First-principles data

trigonal copper(I) perrhenate (P3₁21), element: O / DFT (r2SCAN) / avg. screening shift (O 1s) 0.93 eV
thoreaulite (SnTa₂O₆), element: O / DFT (r2SCAN) / avg. screening shift (O 1s) 1.29 eV
monoclinic AlO(OH)·H₂O (P2₁), element: O / DFT (r2SCAN) / avg. screening shift (O 1s) 3.31 eV
triclinic ScCO₃(OH) (P1̄), element: O / DFT (r2SCAN) / avg. screening shift (O 1s) 3.12 eV
scheelite-type thallium perrhenate, element: O / DFT (r2SCAN) / avg. screening shift (O 1s) 1.36 eV